vdW-DF2 gives C54 titanium disilicide in Fddd a DOS within ~0.4 eV of EF of 0.379 states/eV per atom.
r2SCAN gives Ga on the Si site (next to 3 Co, 4 Hf, 1 Nb and 1 Si) in CoNbHfSi₂ in C2/m (1/12 substitution) a DOS within ~0.4 eV of EF of 0.562 states/eV per atom.
PBEsol predicts that AuPd₉Mg₄P₄ in Cm (near pair) has a DOS within ~0.4 eV of EF of 0.266 states/eV per atom.
r2SCAN predicts that Ga on the Au site (next to 5 Au, 1 Cu and 5 In) in In₃CuAu₆ in R3̄ (1/24 substitution) has a DOS within ~0.4 eV of EF of 0.298 states/eV per atom.
r2SCAN gives Ti4MnCo3 in P4/mmm a DOS within ~0.4 eV of EF of 0.864 states/eV per atom.
HSE06 predicts that neutral antisite Rh on the Ni sublattice (site 1 of 3) in Ni₅Rh₂Cr in Pbam (cell size N_atoms = 32) has a DOS within ~0.4 eV of EF of 0.800 states/eV per atom.
LDA predicts that AuCo₃Sb₁₂ in R3̄ has a DOS within ~0.4 eV of EF of 0.441 states/eV per atom.
r²SCAN+rVV10 predicts that Pb on the In site (site 1 of 2) in SnIn₃Sc₁₂ in P4/mmm (1/6 substitution) (remark: doubtful: the average over energy may be far from the value at the Fermi level itself, and can even change the other way) has a DOS within ~0.4 eV of EF of 1.478 states/eV per atom.
HSE06 predicts that W on the Mo site in Ni₅Mo in P6̄2m (1/6 substitution) has a DOS within ~0.4 eV of EF of 0.628 states/eV per atom.
LDA predicts that a neutral B vacancy (8-fold site) in ScRh3B4 in P63/m (32-atom cell) has a DOS within ~0.4 eV of EF of 0.286 states/eV per atom.
r2SCAN predicts that a neutral Mo self-interstitial in MoTaS₂Te₂ in Pm (cell size N_atoms = 24) (remark: doubtful: the cells may differ in a second way, such as a distortion that only some of them made, so their differences needn't come from the stated change) has a DOS within ~0.4 eV of EF of 0.376 states/eV per atom.
HSE06 predicts that Al on the Ge site in CoTiGe in Pnma (1/8 substitution) has a DOS within ~0.4 eV of EF of 0.434 states/eV per atom.